Calculations on a P-site vacancy complexed with the H interstitial in zinc-blende GaP (charge 0, C2v symmetry, atom: the defect's H, with 2 Ga as neighbours) with r²SCAN (remark: the cell may be too small; may depend on the cell's size and k-points) yield an Einstein frequency along the stiffest axis (all other atoms fixed) of 817 cm^-1, an Einstein wavenumber along the intermediate principal axis (all other atoms fixed) of 766 cm^-1 and a single-atom vibrational frequency in the softest direction with all other atoms frozen of 707 cm^-1.
With r2SCAN+rVV10, we obtain for ClF3 adsorbed on hydroxylated monoclinic HfO2(001) with 7.6 × 10¹⁴ bridging OH per cm² (0.95 intact molecules per nm²) (remark: not checked against measurements; partly dissociated, with a bond stretched by over 18%; at best metastable, as a reacted form is lower in r2SCAN+rVV10) an adsorption energy, negative when adsorption is favourable of -1.23 eV.
With r²SCAN, we obtain for an In atom (neighbours O at 1.99, 2.15, 2.16 and 2.26 Å; H at 1.84 Å; nearest metal Ga at 3.01 Å; 1.84 Å from the defect) at an O vacancy holding one H (charge 0; as H on metal; the missing O was bonded to 2 In and 1 Zn; nearest metals In at 2.1 Å, Zn at 2.5 Å, In at 2.5 Å, Zn at 2.6 Å and Zn at 3.7 Å) in a-InGaZnO4 at a low density of 4.75 g/cm³ (remark: not checked against measurements; a learned potential made the glass; this method's Ga and In couplings were 30 to 70% too small in two measured radicals; the isotropic part lacks core polarization; this form is never the stable one in HSE06) an A_iso(¹¹⁵In) of 121 MHz, a principal ¹¹⁵In hyperfine coupling constant of least magnitude of 115 MHz, a ¹¹⁵In A-tensor principal value (middle by absolute value) of 116 MHz and a principal value of A(¹¹⁵In) with the largest magnitude of 133 MHz.
Calculations on interstitial P in RhSi (Pnma) (another low site, P takes a site of Si and pushes that atom out, P next to 6 Rh and 1 Si, host Si displaced off the lattice sites, 0.21 Å from the nearest ideal Si site) with r²SCAN (remark: rough, from a coarse k-mesh) yield a relaxation volume of 14.9 Å^3.
Calculations on the gas-phase dissociation NbCl4(OiPr)⁻ → NbCl3(OiPr)⁻ + Cl with ωB97M-V//ωB97X-D3(BJ) (remark: not checked against measurements) yield an E_diss at 0 K of 4.11 eV.
With r2SCAN+rVV10, we obtain for the band of the rock of CH2 bonded to C and Ru (mixed with the wag of CH2 bonded to C and Ru; one mode per cell) at the reacting site after the step O-H* + Ru(EtCp)(dmpd) → O-Ru(dmpd)* + EtCpH (dmpd = 2,4-dimethylpentadienyl) on α-cristobalite SiO2(101) with 4.9 single silanols per nm² (1.6 nm² cell) (remark: such values missed their lab check in r2SCAN+rVV10; the product may have lower forms) a ν̃_harm of 1022 cm^-1.
Calculations on the removal of one surface atom as GeCl2(g) on Ge(100)-(2×1):H (one H on each dimer atom) after adsorbing 3.1 HCl per nm² (1.28 nm² surface cell) with r2SCAN+rVV10 (remark: not checked against measurements; a rebuilt layer, which a real surface needn't reach; an upper bound) yield an E_rem, lowest value among the sites found, any ligands sourced from the surface of 1.06 eV.
With r²SCAN, we obtain for a C substitutional on O complexed with a Sr substitutional on Zr in monoclinic ZrO2 (P2_1/c, No. 14) (charge 0, on the O site with 3 Zr at 2.05 to 2.16 Å, atom: Zr with 6 O at 1.96 to 2.33 Å and 1 C at 2.18 Å, 2.2 Å from the defect) a ground-state Bader charge of Zr of 2.47 e and a Bader charge difference Δq of Zr (defective minus pristine crystal) of -0.19 e.
With HSE, we obtain for the Mo interstitial in α-Al2O3 (charge +2, spin 1, about S6 symmetry, nucleus: Al with 6 O at 1.79 to 2.13 Å, 2.3 Å from the atom with the most spin, mean of 2 alike) (remark: the isotropic part lacks core polarization) an isotropic component of the aluminum-27 hyperfine interaction of -19.7 MHz and a ²⁷Al anisotropic hyperfine constant b (A∥ = a + 2b) of 0.54 MHz.
With r2SCAN+rVV10, we obtain for one N2 molecule in LaAlO3 in the amorphous state (at rest in the lowest-energy site of one cell, centered 1.9 Å from the nearest atom of the pristine glass, shortest contact N–O 2.63 Å) (remark: a learned potential made the glass; bonds of the glass change) a sum of the net Bader charges of the molecule's atoms of -0.09 e, a molecular bond length of 1.112 angstrom, a max. glass-atom displacement of 1.73 angstrom, a glass strain energy of 0.84 eV and a residual strain energy after gas removal of 0.73 eV.
With rev-vdW-DF2//r2SCAN+rVV10, we obtain for the removal of one surface atom as SiI4(g) on 4H-SiC(0001) surface with every top-layer Si capped by one H, after 6.1 H per nm² are exchanged for I (0.98 nm² surface cell) (remark: not checked against measurements; an upper bound; on the hexagonally stacked one of this polytype's two terraces) an E_rem, lowest value among the sites found, any ligands sourced from the surface of 7.29 eV.
Calculations on the reaction of adsorbed IrCl(CO)3 with adsorbed Al to give adsorbed Ir(CO)3 and adsorbed AlCl on Ir(111) pre-covered with 11.6 Al atoms per nm² (surface cell area 1.03 nm²) with optB88-vdW//rev-vdW-DF2 (remark: the same calculation in rev-vdW-DF2 missed its lab check on clean surfaces' barriers; the surface itself rearranges; an adsorbed state may be short-lived; it may split as it lands; the layer rearranges into a higher form than its reference, and a lower one may exist; the barrier may be too high, as the path starts above the reactants' lowest state; the search may have missed a lower arrangement of the layer; the path may rise further; only an estimate, as no saddle converged) yield an activation barrier with respect to the separately adsorbed reactants of 1.38 eV.
Calculations on a Cl atom (bonded to 3 Au of the surface) of the adsorbed product of the step TiCl4 → TiCl3* + Cl* on clean Au(111) (coverage = 0.86/nm2) with r2SCAN ΔSCF on r2SCAN+rVV10 geometries (remark: not checked against measurements; the real surface's full reconstruction is left out; the product may have lower forms) yield a Cl 2p3/2 binding energy shift relative to Cl bonded to Ti in gas-phase TiCl4 (work function of the adsorbate-free surface added) of -3.43 eV, a Cl 2p3/2 BE shift, initial-state part (adsorbate-free surface WF added, reference: Cl bonded to Ti in gas-phase TiCl4) of -0.39 eV and a Cl 2p3/2 BE shift due to final-state effects, referenced to Cl bound to Ti in TiCl4 vapor (WF of the adsorbate-free surface added to the BE) of -3.04 eV.
With r2SCAN-D4/SMD//B3LYP-D4 with 12 explicit outer waters, we obtain for the reaction [Ge(H2O)4]²⁺ + F⁻ ⇌ [GeF(H2O)2]⁺ + 2 H2O in aqueous solution (remark: the same calculation in ωB97M-V/SMD missed its lab check; the method's mean absolute error on like measurements is 2.9 log units) a log10 of the complex formation constant at 25 °C of 8.7.
With PBEsol on rescaled r2SCAN geometries, we obtain for a suspended 1.26 nm diameter [111]-oriented nanowire of cubic TiN (Fm-3m, No. 225) (96-atom Ti48N48 repeat unit) (remark: this method missed its lab check on elements' work functions) a WF of 3.20 eV.
Calculations on an In atom (bonded to 6 O; 3.89 Å from the defect) at an O vacancy with one H 2.9 Å away (charge -1; as H on metal; the missing O was bonded to 1 In and 2 Ga; the metals nearest to the vacant site are Ga at 1.4 Å, Ga at 1.6 Å, In at 2.2 Å, Ga at 2.8 Å and Ga at 3.5 Å) in amorphous In-Ga-Zn-O (In:Ga:Zn = 2:3:1) with r²SCAN (remark: not checked against measurements; a learned potential made the glass; metals trap two of the electrons, and in HSE06 such forms are almost never as stable as charge +1; without the cell's charged background, about 0.2 eV higher per unit of positive charge; with the core hole its sign may differ) yield an In 1s BE shift (initial state only) vs. mean In BE of the defect-free film of -0.53 eV and an In 1s BE shift (initial state only, same atom, defective minus pristine) of -0.02 eV.